Formula & Case & Method & Remark & Barrier to migrate 10 Å from its lowest site [eV] \\
\hline
Rh interstitial in a-GeSe & charge 0, mean over cells & PBEsol on r2SCAN geometries & not checked against measurements; a learned potential made the glass; charge or spin leaves the guest in some cells & 1.58 \\
an extra Co atom in organosilicate glass (SiCOH) with one methyl group to three Si & charge 0, mean over cells & DD-PBE0 on r2SCAN geometries & not checked against measurements; the glass is a bond-switching model; an electronic state is unsure & 1.94 \\
extra Ga atom in amorphous SiO$_2$ with one OH group per six Si & charge +1, mean over cells & r2SCAN+rVV10 on r2SCAN geometries & not checked against measurements; the glass is a bond-switching model; a lower path may be missing & 1.06 \\
an extra Fe atom in amorphous HfO2 & charge +2, mean over cells & DD-PBE0 on r2SCAN geometries & not checked against measurements; a learned potential made the glass; a lower path may be missing & 2.83 \\
interstitial Mn in organosilicate glass (SiCOH) with a methyl-to-Si ratio of 1 & charge +1, mean over cells & DD-PBE0 on r2SCAN geometries & not checked against measurements; the glass is a bond-switching model & 1.03 \\
additional magnesium atom in an a-C:H matrix with 36 atomic percent hydrogen & charge 0, mean over cells & r2SCAN+rVV10 on r2SCAN geometries & not checked against measurements; the glass is a bond-switching model; a lower path may be missing; the glass settles at the lowest site, which raises the barrier & 2.40 \\
W interstitial in a-Si$_4$O$_5$N$_2$ & charge +1, mean over cells & HSE06 on r2SCAN geometries & not checked against measurements; a learned potential made the glass & 3.56 \\
Al interstitial in a-Ge$_2$As$_3$Se$_5$ & charge +1, mean over cells & HSE06 on r2SCAN geometries & not checked against measurements; a learned potential made the glass; a saddle is unconfirmed; the guest binds to a flaw of the glass in some cells; a lower path may be missing & 2.87 \\
an extra Co atom in amorphous ZrSiO4 & charge +2, mean over cells & PBEsol on r2SCAN geometries & not checked against measurements; a learned potential made the glass & 1.62 \\